Simulation summary

Within optB88-vdW//rev-vdW-DF2, the reaction CH2CC* + O* → CHCC* + OH* on the Ru(10-15) surface (remark: not checked against measurements) is found to have a ΔE of reaction with adsorbates at infinite separation of 0.59 eV.
The reaction OH* + EtSH → SEt* + H2O (surface group's replacement) on monoclinic ZrO2(-111) ALD starting surface with 4.5 bridging hydroxyls (OH) per nm² (slab model with a 1.33 nm² lateral cell) was studied in rev-vdW-DF2//r2SCAN+rVV10 (remark: not checked against measurements; the product isn't quite the equation's), where its energy of reaction between isolated reactants and isolated products equals -0.17 eV, its reaction energy ΔE, separated reactants → adsorbed products (before desorption) equals -1.14 eV and its E_des of the gaseous product equals 0.97 eV.
Within rev-vdW-DF2//r2SCAN+rVV10, the reaction N-H* + MoO2Br2 → N-MoO2Br* + HBr on amorphous Si3N4 with 4.3 NH2 and 4.3 NH per 100 Å² of surface (1.16 nm² of surface per supercell) (remark: not checked against measurements; its edge-sharing tetrahedra may be unusually reactive; one patch of a glass that a learned potential made; the slab has a lower form) is found to have a ΔE, separated reactants → separated products of -0.02 eV and a reaction energy between isolated reactants and isolated products, surface annealed of -0.14 eV.
Within r2SCAN+rVV10//rev-vdW-DF2, the elementary step CHNC(CH3)NC* + * → CH3C(N)NC* + CH* on Ir(111) (remark: not checked against measurements) is found to have a ΔE of reaction with adsorbates at infinite separation of -0.02 eV.
Within RPBE//rev-vdW-DF2, the dissociation of adsorbed Rh(CH2CHCH2)3 into adsorbed Rh(CH2CHCH2)2(CH2CHCH) and H on Rh(111) (remark: this method puts whole depositions too far uphill) is found to have a ΔE of reaction with adsorbates at infinite separation of -1.13 eV.
Within rev-vdW-DF2, the formation of Ta(HBr)NBr4* from Ta(NH)Br5* on the N-terminated (10-11) facet of ε-phase TaN (remark: this method puts whole depositions too far uphill) is found to have a ΔE of reaction with adsorbates at infinite separation of 1.09 eV.
the reaction MoOF4* + H* → MoOF3* + HF* on Mo(110) was studied in RPBE//rev-vdW-DF2 (remark: this method puts whole depositions too far uphill), where its ΔE of reaction with adsorbates at infinite separation equals 0.67 eV.
Within RPBE//rev-vdW-DF2, Al(CH3)2* → Al(CH3)* + CH3* on Al/Sc-terminated Al3Sc(111) (remark: this method puts whole depositions too far uphill) is found to have a ΔE of reaction with adsorbates at infinite separation of 0.09 eV.
Within rev-vdW-DF2, the dissociation of adsorbed AlH into adsorbed Al and H on Co(0001) (remark: this method puts whole depositions too far uphill) is found to have a ΔE of reaction with adsorbates at infinite separation of -0.13 eV.
Within r2SCAN+rVV10, the reaction O-Hf(NEtMe)3* + MeNH2 → O-Hf(NHMe)(NEtMe)2* + HNEtMe (co-reactant's ligand exchange; following O-H* + Hf(NEtMe)4 → O-Hf(NEtMe)3* + HNEtMe; the grafted Hf is bonded to one O and one OH of the surface) on SiO2(101) surface (α-cristobalite) bearing 4.9 OH/nm² as single silanols (slab model with a 1.63 nm² lateral cell) (remark: not checked against measurements; other bonds change too) is found to have an energy of reaction between isolated reactants and isolated products of -1.21 eV and a reaction energy ΔE, separated reactants → adsorbed products (before desorption) of -0.71 eV.
RuH(PF3)* → Ru(PF3)* + H* on the Al-terminated RuAl(100) surface was studied in rev-vdW-DF2 (remark: this method puts whole depositions too far uphill), where its ΔE of reaction with adsorbates at infinite separation equals 0.44 eV.
The reaction CH3* + H* → CH2* + H2(g) (elimination from an adsorbed fragment; the group's H leaves with the other site's H) at two neighbouring top atoms (Ga-CH3 and Ga-H) on otherwise H-covered GaN(0001) (H on three top atoms in four, 1.05 nm² cell) was studied in rev-vdW-DF2//r2SCAN+rVV10 (remark: not checked against measurements), where its energy change of reaction, final state = separated products equals 1.78 eV, its overall reaction energy to separated products, best site found equals 1.66 eV, its pre-desorption reaction energy (to adsorbed products) equals 1.70 eV and its E_des of the gaseous product equals 0.08 eV.
The reaction Si-CH3 + HCl → Si-Cl + CH4 of one molecule with one Si-CH3 bond in Si30C10O55H30 supercell representing OSG (SiCOH) with 1 terminal methyl per 3 Si (a single typical 1.83 Å bond between the attacked Si (bound to 3 O, 1 C) and the leaving C (bound to 3 H, 1 Si, angles to the bond 109°, 111°, 112°)) was studied in PBE0-D3(BJ) on r2SCAN+rVV10 geometries (remark: the same calculation in r2SCAN+rVV10 missed its lab check on reaction energies; the glass is a bond-switching model), where its final-state energy relative to the free reactant molecule and pristine glass (by-product in the gas phase, negative if exoergic) equals -0.97 eV.
Within optB88-vdW//rev-vdW-DF2, the dissociation step MoO(NH2)Cl3(ad) → MoOCl3(ad) + NH2(ad) on β-Mo2N(001) with mixed Mo/N termination (remark: this method puts whole depositions too far uphill) is found to have a ΔE of reaction with adsorbates at infinite separation of -0.21 eV.
the reaction Ti(Cp)* → Ti(cyclo[CCHCHCHCH])* + H* on Si-terminated TiSi(210) (axes b < c < a) was studied in RPBE//rev-vdW-DF2 (remark: this method puts whole depositions too far uphill), where its ΔE of reaction with adsorbates at infinite separation equals 0.62 eV.
Within rev-vdW-DF2, the reaction Al(N(CH3)2)3* → Al(N(CH3)2)2* + N(CH3)2* on Al-terminated γ-TiAl(110) (remark: this method puts whole depositions too far uphill) is found to have a ΔE of reaction with adsorbates at infinite separation of -0.35 eV.
Within HSE06-D3(BJ)//r2SCAN+rVV10, the reaction N (adatom) + Si (top layer) → N (top layer) + Si (adatom) (an adatom's exchange into the top layer) on clean Si(001)-(2×1) surface, εxx = εyy = −3.0% (slab model with a 2.22 nm² lateral cell) (remark: not checked against measurements) is found to have a net energy change on reaction, ΔE of 0.12 eV.
The reaction BH3(g) → BH2* + H* (dissociative adsorption) at the two atoms of one dimer (bare Ge and bare Ge) on clean Ge0.875Sn0.125(001)-(2×1) at the in-plane lattice constant of Ge (−1.9% strain) (slab model with a 2.56 nm² lateral cell) was studied in HSE06-D3(BJ)//r2SCAN+rVV10 (remark: not checked against measurements; one random arrangement of the alloy; other bonds change too), where its reaction energy with the separated reactants as the zero of energy, to the product equals -1.40 eV.
Within r2SCAN+rVV10//rev-vdW-DF2, the reaction SiCH3* → CH3* + Si* on Si-terminated tetragonal WSi2(112) (remark: not checked against measurements) is found to have a ΔE of reaction with adsorbates at infinite separation of -0.38 eV.
The reaction SiH2* → SiH* + H* (decomposition of an adsorbed fragment; the group's H moves to a surface Si atom that is two bonds from its site) bridging the two atoms of one dimer (Si and Si) on otherwise bare Si(001)-(2×1) strained −1.5% in plane (slab model with a 2.29 nm² lateral cell) was studied in RPBE//r2SCAN+rVV10 (remark: not checked against measurements; the path was followed in a higher electronic state), where its net energy change on reaction, ΔE equals 0.23 eV.
Within rev-vdW-DF2 on r2SCAN+rVV10 geometries, the reaction Hf-O + H2 → Hf-H + H-O of one molecule with one Hf-O bond in HfO2 with an amorphous structure (one bond chosen for a low-lying TS, d(Hf–O) = 2.35 Å, ∠Hf–O–Hf = 101° and 139° from this bond, 6 O on the attacked Hf, 3 Hf on the leaving O) (remark: the same calculation in r2SCAN+rVV10 missed its lab check on reaction energies; a learned potential made the glass; other bonds change too; the search is unsure in glasses with a metal) is found to have a ΔEr with respect to the isolated gas molecule and the empty glass host (exothermic if < 0) of 0.49 eV.
Within optB88-vdW//rev-vdW-DF2, the reaction H2* → 2 H* on Ni/Si-terminated NiSi(111) precovered with 5.2 H per nm² (slab area 1.16 × 10⁻¹⁴ cm² per cell) (remark: not checked against measurements; the layer rearranges into a higher form than its reference, and a lower one may exist; the search may have missed a lower arrangement of the layer) is found to have a ΔE of reaction with adsorbates at infinite separation of 0.02 eV.
the reaction Ni(CH2CHCH2)(Cp)* → Ni(Cp)* + CH2CHCH2* on Ni(111) was studied in r2SCAN+rVV10//rev-vdW-DF2 (remark: this method puts whole depositions too far uphill), where its ΔE of reaction with adsorbates at infinite separation equals -1.71 eV.
The reaction Hf(NMe2)4 → C8H23HfN4* + H* (by C-H scission; Hf(NMe2)4 = tetrakis(dimethylamido)hafnium) at a full inhibitor layer of hexamethyldisilazane (bound by SiMe3(NHSiMe3) → Si2C6H18N* + ½ H2; 2.0 per nm²) on pristine W(110) (1.48 nm² of surface per supercell) was studied in r2SCAN+rVV10 (remark: not checked against measurements; a product has no bond to the surface, and might desorb; the inhibitors move aside, over an unknown barrier), where its ΔEr for forming the adsorbed products from the non-interacting reactants equals 0.16 eV.